gaseous VOCl, name: chlorooxovanadium
functional: binary-encounter-Bethe (BEB) theory on Hartree-Fock orbitals with an ωB97M-V threshold
remark: not checked against measurements
electron-impact TICS at 12 eV: 0.205 Å²
electron-impact TICS at 15 eV: 1.20 Å²

gaseous HfOBr2, name: dibromooxohafnium
functional: binary-encounter-Bethe (BEB) theory on G0W0 levels//ωB97X-D3(BJ)
remark: not checked against measurements
electron-impact TICS at 12 eV: 0.372 Å²
electron-impact TICS at 15 eV: 2.79 Å²
electron-impact TICS at 20 eV: 6.33 Å²
electron-impact TICS at 30 eV: 10.6 Å²
electron-impact TICS at 50 eV: 13.6 Å²
electron-impact TICS at 70 eV: 14.1 Å²

gaseous NbCl4(OSiMe3), name: tetrachloro(trimethylsiloxo)niobium
functional: binary-encounter-Bethe (BEB) theory on G0W0 levels//ωB97X-D3(BJ)
remark: not checked against measurements
electron-impact TICS at 12 eV: 0.585 Å²
electron-impact TICS at 15 eV: 4.20 Å²
electron-impact TICS at 20 eV: 12.1 Å²
electron-impact TICS at 30 eV: 22.6 Å²
electron-impact TICS at 50 eV: 30.8 Å²
electron-impact TICS at 70 eV: 32.3 Å²

gaseous AlHMe2, name: hydridodimethylaluminium (DMAH)
functional: binary-encounter-Bethe (BEB) theory on G0W0 levels//ωB97X-D3(BJ)
remark: not checked against measurements
electron-impact TICS at 12 eV: 0.418 Å²
electron-impact TICS at 15 eV: 1.61 Å²
electron-impact TICS at 20 eV: 4.28 Å²
electron-impact TICS at 30 eV: 7.69 Å²
electron-impact TICS at 50 eV: 10.0 Å²
electron-impact TICS at 70 eV: 10.3 Å²